First-principles data

Crystal, Symmetry, Functional, Formation energy [eV per atom]
Ag2GeTe3, Cc, r²SCAN, -0.09
LaInSe2, Amm2, r²SCAN+rVV10, -1.61
monoclinic Pt₅AsSe₃, "P2₁, #4", r²SCAN, -0.38
monoclinic TaLuCa₂N₄, "P2/c, #13", HSE06, -1.43
Pr4OsTl, F-43m, r²SCAN, -0.26
MgTa2B6, R-3m, r²SCAN, -0.67
cubic Ni₃MgO₄, "Pm-3m, #221", HSEsol, -1.85
tetragonal ordered Ga₀.₅Al₀.₅Sb, "I-42d, #122", r²SCAN+rVV10, -0.22